First-principles data

At the RPBE level, the V_N^{×} defect (site 3 of 3) in In2Ga2N3As (space group No. 6) (32-site supercell, all Δμ = 0 relative to the elemental phases) (remark: doubtful: it includes the strain energy of another functional's geometry) shows an energy of formation of 1.55 eV.
At the PBEsol level, the (001) surface plane of NiB (nickel monoboride) (space group No. 63) (t_film = 10.4 Å) shows a surface energy of 2.82 J/m2.
According to PBEsol, Mo2Ga5 (space group P4/mbm) has a near-Fermi-level density of states (DOS, window half-width ≈ 0.4 eV) of 0.494 states/eV per atom.
At the PBE level, TiTaSi4 (space group No. 22) shows a formation energy per atom of -0.52 eV per atom.
At the PET-OMAD-S (machine-learned potential) level, Ag4Cu4ZnCd3 (space group No. 25) shows a volume of 16.0 Å³ per atom.
According to PBE, a Ta2NbTe6(010) slab (space group No. 8) (t_film = 3.6 Å) has a mean NN distance of 2.686 Å, a height difference between the highest and lowest nuclei in the film of 3.010 Å and a minimum nearest-neighbour distance of 2.683 Å.
According to PBEsol, the (110) surface of EuO (space group Fm-3m) (8.8 Å film) has a surface energy of 1.25 J/m2.
At the MACE-MPA-0+D3(BJ) (machine-learned potential) level, Mg2ZnCdCl8 (space group P-1) shows a bulk modulus K of 28 GPa.